Crystal  Symmetry  Theory  Result
Y2Pt4SnGe3  P-4m2, No. 115  DFT-r2SCAN  Y 4d orbital occupancy per atom 2.0; centroid of the occupied Y 4d PDOS (EF = 0) -2.73 eV; Pt 5d orbital occupancy per atom 9.0; centroid of the occupied Pt 5d PDOS (EF = 0) -3.99 eV; Sn 5s orbital occupancy per atom 1.3; centroid of the occupied Sn 5s PDOS (EF = 0) -8.17 eV
Sr3Cu2Fe2O5S2  I4/mmm  DFT-r2SCAN  S 3p orbital occupancy per atom 5.2; occupied S 3p band center relative to the valence band maximum -3.85 eV
Sr4BiAsN  Cmcm, No. 63  r²SCAN+rVV10  As 4p orbital occupancy per atom 4.8; centroid of the occupied As 4p PDOS (EF = 0) -0.75 eV; N 2p orbital occupancy per atom 4.7; centroid of the occupied N 2p PDOS (EF = 0) -1.17 eV
CaYCu4  Immm, No. 71  DFT-r2SCAN  Y 4d orbital occupancy per atom 2.2; centroid of the occupied Y 4d PDOS (EF = 0) -2.36 eV; Cu 3d orbital occupancy per atom 9.8; centroid of the occupied Cu 3d PDOS (EF = 0) -3.16 eV
Ni2AuIn  P4/mmm, No. 123  DFT-r2SCAN  Ni 3d orbital occupancy per atom 9.0; centroid of the occupied Ni 3d PDOS (EF = 0) -1.38 eV; Au 5d orbital occupancy per atom 9.6; centroid of the occupied Au 5d PDOS (EF = 0) -5.15 eV; In 5s orbital occupancy per atom 1.3; centroid of the occupied In 5s PDOS (EF = 0) -6.45 eV
MgRuIn2  Cmcm, No. 63  DFT-r2SCAN  Ru 4d orbital occupancy per atom 7.7; centroid of the occupied Ru 4d PDOS (EF = 0) -1.56 eV; In 5s orbital occupancy per atom 1.2; centroid of the occupied In 5s PDOS (EF = 0) -5.51 eV; In 5p orbital occupancy per atom 2.2; centroid of the occupied In 5p PDOS (EF = 0) -3.05 eV
LaPdZn4  Pmma, No. 51  DFT-r2SCAN  Zn 3d orbital occupancy per atom 10; centroid of the occupied Zn 3d PDOS (EF = 0) -7.37 eV
Sr2AlRuO6  R-3m, No. 166  DFT-r2SCAN  Al 3p orbital occupancy per atom 0.6; occupied Al 3p band center relative to the valence band maximum -4.57 eV; Ru 4d orbital occupancy per atom 5.6; occupied Ru 4d band center relative to the valence band maximum -4.33 eV; O 2p orbital occupancy per atom 5.1; occupied O 2p band center relative to the valence band maximum -2.93 eV
Hf2Co12Si7  P-6, No. 174  DFT-r2SCAN  Hf 5d orbital occupancy per atom 3.1; centroid of the occupied Hf 5d PDOS (EF = 0) -2.95 eV; Co 3d orbital occupancy per atom 8.0; centroid of the occupied Co 3d PDOS (EF = 0) -2.03 eV; Si 3p orbital occupancy per atom 3.0; centroid of the occupied Si 3p PDOS (EF = 0) -4.21 eV
Li2Mn3RhO8  C2/m, No. 12  r²SCAN+U  Mn 3d orbital occupancy per atom 4.8; occupied Mn 3d band center relative to the valence band maximum -5.09 eV; Rh 4d orbital occupancy per atom 7.3; occupied Rh 4d band center relative to the valence band maximum -2.80 eV; O 2p orbital occupancy per atom 5.0; occupied O 2p band center relative to the valence band maximum -4.55 eV
La2MgNi4Sn3  P-4m2, No. 115  DFT-r2SCAN  La 5d orbital occupancy per atom 2.3; centroid of the occupied La 5d PDOS (EF = 0) -2.23 eV; La 4f orbital occupancy per atom 0.2; centroid of the occupied La 4f PDOS (EF = 0) -1.54 eV; Ni 3d orbital occupancy per atom 9.0; centroid of the occupied Ni 3d PDOS (EF = 0) -1.62 eV
C4H6O2N2  Pc, No. 7  r²SCAN+rVV10  N 2p orbital occupancy per atom 3.7; occupied N 2p band center relative to the valence band maximum -3.73 eV
NiCu2Zn  I-4m2, No. 119  DFT-r2SCAN  Ni 3d orbital occupancy per atom 9.1; centroid of the occupied Ni 3d PDOS (EF = 0) -1.54 eV; Cu 3d orbital occupancy per atom 9.8; centroid of the occupied Cu 3d PDOS (EF = 0) -3.21 eV; Zn 3d orbital occupancy per atom 10; centroid of the occupied Zn 3d PDOS (EF = 0) -7.55 eV
LaPd5Ga7  Imm2, No. 44  DFT-r2SCAN  La 5d orbital occupancy per atom 2.2; centroid of the occupied La 5d PDOS (EF = 0) -2.80 eV; La 4f orbital occupancy per atom 0.2; centroid of the occupied La 4f PDOS (EF = 0) -2.19 eV; Pd 4d orbital occupancy per atom 9.2; centroid of the occupied Pd 4d PDOS (EF = 0) -3.52 eV
Sm2USe5  Pnma, No. 62  r²SCAN+rVV10  Sm 5d orbital occupancy per atom 1.8; U 6d orbital occupancy per atom 2.4; U 5f orbital occupancy per atom 2.9; occupied U 5f band center relative to the valence band maximum -0.96 eV; Se 4p orbital occupancy per atom 4.5; occupied Se 4p band center relative to the valence band maximum -3.02 eV
Au2Zn8In  C2/m, No. 12  DFT-r2SCAN  In 5p orbital occupancy per atom 3.1; centroid of the occupied In 5p PDOS (EF = 0) -3.60 eV
Pt3Ge2Si2  C2/m  DFT-r2SCAN  Si 3p orbital occupancy per atom 2.6; centroid of the occupied Si 3p PDOS (EF = 0) -4.26 eV
Ba4CuAu3  Pmm2, No. 25  DFT-r2SCAN  Ba 5p orbital occupancy per atom 6.0; centroid of the occupied Ba 5p PDOS (EF = 0) -14.33 eV; Cu 3d orbital occupancy per atom 9.9; centroid of the occupied Cu 3d PDOS (EF = 0) -2.71 eV; Au 5d orbital occupancy per atom 9.8; centroid of the occupied Au 5d PDOS (EF = 0) -4.68 eV
Rb2CeCl4F2  C2/m, No. 12  r²SCAN+rVV10  Rb 4p orbital occupancy per atom 6.0; occupied Rb 4p band center relative to the valence band maximum -8.21 eV; Ce 5d orbital occupancy per atom 1.4; occupied Ce 5d band center relative to the valence band maximum -2.32 eV; Ce 4f orbital occupancy per atom 0.9; occupied Ce 4f band center relative to the valence band maximum -1.38 eV
Rb4TlLa3S8  R-3m  r²SCAN+rVV10  Rb 4p orbital occupancy per atom 6.0; occupied Rb 4p band center relative to the valence band maximum -9.81 eV; Tl 6s orbital occupancy per atom 1.2; occupied Tl 6s band center relative to the valence band maximum -5.02 eV; Tl 6p orbital occupancy per atom 1.4; La 5d orbital occupancy per atom 1.7
Na3Cr2PuS6  C2/m, No. 12  DFT-r2SCAN  Cr 3d orbital occupancy per atom 4.6; occupied Cr 3d band center relative to the valence band maximum -3.03 eV; Pu 6d orbital occupancy per atom 2.2; Pu 5f orbital occupancy per atom 5.3; occupied Pu 5f band center relative to the valence band maximum -0.80 eV; S 3p orbital occupancy per atom 4.8
BaGa(BO3)F2  P63/m  DFT-r2SCAN  Ba 5p orbital occupancy per atom 5.9; occupied Ba 5p band center relative to the valence band maximum -9.56 eV; Ga 4s orbital occupancy per atom 0.5; occupied Ga 4s band center relative to the valence band maximum -5.86 eV; Ga 4p orbital occupancy per atom 0.7; occupied Ga 4p band center relative to the valence band maximum -3.83 eV
CaLa3Ni14  R3m  DFT-r2SCAN  La 5d orbital occupancy per atom 2.6; centroid of the occupied La 5d PDOS (EF = 0) -2.82 eV; La 4f orbital occupancy per atom 0.3; centroid of the occupied La 4f PDOS (EF = 0) -1.84 eV; Ni 3d orbital occupancy per atom 8.9; centroid of the occupied Ni 3d PDOS (EF = 0) -1.85 eV
SrAu2ZnIn  I-4m2, No. 119  DFT-r2SCAN  In 5p orbital occupancy per atom 2.7; centroid of the occupied In 5p PDOS (EF = 0) -3.15 eV
La4PTe2Se  P2/m  r²SCAN+rVV10  La 5d orbital occupancy per atom 2.1; La 4f orbital occupancy per atom 0.2; centroid of the occupied La 4f PDOS (EF = 0) -2.28 eV; P 3p orbital occupancy per atom 3.7; centroid of the occupied P 3p PDOS (EF = 0) -2.81 eV; Te 5s orbital occupancy per atom 1.6
Pt2AuB  R3m, No. 160  DFT-r2SCAN  Pt 5d orbital occupancy per atom 8.9; centroid of the occupied Pt 5d PDOS (EF = 0) -3.88 eV; Au 5d orbital occupancy per atom 9.7; centroid of the occupied Au 5d PDOS (EF = 0) -3.99 eV; B 2p orbital occupancy per atom 2.5; centroid of the occupied B 2p PDOS (EF = 0) -5.85 eV
(NH4)2C2O4·H2O  P21212  r²SCAN+rVV10  C 2p orbital occupancy per atom 1.9; occupied C 2p band center relative to the valence band maximum -6.09 eV; H 1s orbital occupancy per atom 0.4; occupied H 1s band center relative to the valence band maximum -7.17 eV; O 2p orbital occupancy per atom 4.8; occupied O 2p band center relative to the valence band maximum -3.12 eV
HfTi2Ni2Pd2As4  Pm, No. 6  DFT-r2SCAN  Pd 4d orbital occupancy per atom 9.1; centroid of the occupied Pd 4d PDOS (EF = 0) -4.17 eV; As 4s orbital occupancy per atom 1.6; centroid of the occupied As 4s PDOS (EF = 0) -12.26 eV; As 4p orbital occupancy per atom 3.8; centroid of the occupied As 4p PDOS (EF = 0) -4.41 eV
In2Cr2TiS6  C2/m, No. 12  DFT-r2SCAN  In 5s orbital occupancy per atom 1.7; occupied In 5s band center relative to the valence band maximum -3.80 eV; In 5p orbital occupancy per atom 1.0; Cr 3d orbital occupancy per atom 4.7; occupied Cr 3d band center relative to the valence band maximum -2.86 eV; Ti 3d orbital occupancy per atom 2.6
BaMg6Zn2  P4/mmm, No. 123  DFT-r2SCAN  Ba 5p orbital occupancy per atom 6.0; centroid of the occupied Ba 5p PDOS (EF = 0) -13.65 eV; Zn 3d orbital occupancy per atom 10; centroid of the occupied Zn 3d PDOS (EF = 0) -7.27 eV
CaMg2Pt2  I4/mmm  DFT-r2SCAN  Pt 5d orbital occupancy per atom 9.5; centroid of the occupied Pt 5d PDOS (EF = 0) -3.10 eV
Hf3VMn8  P3m1  DFT-r2SCAN  Hf 5d orbital occupancy per atom 3.3; centroid of the occupied Hf 5d PDOS (EF = 0) -2.01 eV; V 3d orbital occupancy per atom 3.8; centroid of the occupied V 3d PDOS (EF = 0) -1.48 eV; Mn 3d orbital occupancy per atom 5.7; centroid of the occupied Mn 3d PDOS (EF = 0) -2.85 eV